Computed values

## CdSSe4 (Pmn21, orthorhombic), -0.8% uniaxial strain along [100]
r2SCAN+D3(BJ) results
conduction-band effective mass: 1.08 m0

## Zn2Cd2HgS5 (R3m, rhombohedral), +3% biaxial strain in the (0001) plane
PBEsol results
conduction-band effective mass: 0.09 m0

## InGa2AlS6 (Cm)
PBEsol results
conduction-band effective mass: 0.17 m0

## NbTaO5 (P21/m, monoclinic), +1.6% biaxial strain in the (001) plane
PBE results
conduction-band effective mass: 0.72 m0

## GaBN2 (P-62m), at 1 GPa
r2SCAN+rVV10 results
conduction-band effective mass: 0.37 m0

## PbSrF4 (R-3m, rhombohedral), +2% biaxial strain in the (0001) plane, other dimensions held
PBE results
conduction-band effective mass: 0.63 m0

## MgGeCS (Pmm2)
rev-vdW-DF2 results
conduction-band effective mass: 0.38 m0

## SrCsI3 (Pm-3m, cubic)
LDA results
conduction-band effective mass: 0.30 m0

## MoWS2Te2, isolated sheet, +3% biaxial strain in its plane
r2SCAN results
conduction-band effective mass: 0.38 m0

## Ge2COS (Cc, monoclinic), +1.5% biaxial strain in the (001) plane, other dimensions held
MS2 results
conduction-band effective mass: 0.35 m0

## MoW2S4Se2, isolated sheet, +4% biaxial strain in its plane
PBEsol results
conduction-band effective mass: 0.32 m0

## SnGeN2 (P21/c, monoclinic)
LAK results
remark: doubtful
conduction-band effective mass: 0.52 m0

## Mo2S3Se (P3m1), -1% uniaxial strain along [0001]
PBE+D3(BJ) results
conduction-band effective mass: 0.57 m0

## ZrHfSiGeTe8, isolated sheet, -1% uniaxial strain along a shortest lattice vector
PBE results
conduction-band effective mass: 0.50 m0

## Tl2ClBr (P4mm, tetragonal), on the lattice of Cs2ClBr
AM05 results
conduction-band effective mass: 0.71 m0

## Sn3SiO8 (C2, monoclinic)
PBEsol results
conduction-band effective mass: 0.28 m0